- interstitial H in amorphous InGaZnO4 (cooled at 3 K/ps): HSE06 (relaxed in HSE06) (remark: a learned potential made the glass; not checked against measurements; the RPA puts such levels lower in energy) sample-to-sample standard deviation of the transition level ε(+1/-1) between the lowest-energy sites of the respective charge states, with only the hydride counted at q = -1 0.11 eV
- O-site vacancy in amorphous quaternary In–Ga–Zn–O, In:Ga:Zn = 1:3:6: r²SCAN (remark: a learned potential made the glass; not checked against measurements; the RPA puts such levels lower in energy) standard deviation across samples of the thermodynamic (+2/0) transition level, each charge state at its most stable site 0.11 eV
- missing oxygen atom in amorphous Ga-Zn oxide with an Ga-to-Zn atomic ratio of 1:2: DD-PBE0 (remark: a learned potential made the glass; not checked against measurements) standard deviation across samples of the thermodynamic (+2/0) transition level, each charge state at its most stable site 0.19 eV
- interstitial H in amorphous In2O3: DD-PBE0 (remark: a learned potential made the glass; not checked against measurements) sample-to-sample standard deviation of the transition level ε(+1/-1) between the lowest-energy sites of the respective charge states, with only the hydride counted at q = -1 0.12 eV
- interstitial H in a non-crystalline In-Ga-Zn mixed oxide (In:Ga:Zn = 4:1:1 by moles of metal): DD-PBE0 (remark: a learned potential made the glass; not checked against measurements; some of its traps are shallow in r2SCAN, and may ionise in a larger cell) standard deviation across samples of the thermodynamic (+1/-1) transition level, each charge state at its most stable site 0.11 eV
- interstitial H in a non-crystalline In-Ga-Zn mixed oxide (In:Ga:Zn = 1:3:2 by moles of metal): HISS (remark: a learned potential made the glass; not checked against measurements) sample-to-sample standard deviation of the transition level ε(+1/-1) between the lowest-energy sites of the respective charge states, with only the hydride counted at q = -1 0.14 eV
- H interstitial in an amorphous In-Ga mixed oxide (In:Ga = 1:2 by moles of metal): DD-PBE0 (remark: a learned potential made the glass; not checked against measurements) sample-to-sample standard deviation of the transition level ε(+1/-1) between the lowest-energy sites of the respective charge states, with only the hydride counted at q = -1 0.09 eV, standard deviation across samples of the thermodynamic (+1/-1) transition level, each charge state at its most stable site 0.11 eV
- O-site vacancy in the amorphous phase of Ga$_2$O$_3$: r²SCAN (remark: a learned potential made the glass; not checked against measurements; the RPA puts such levels lower in energy) standard deviation across samples of the thermodynamic (+2/0) transition level, each charge state at its most stable site 0.15 eV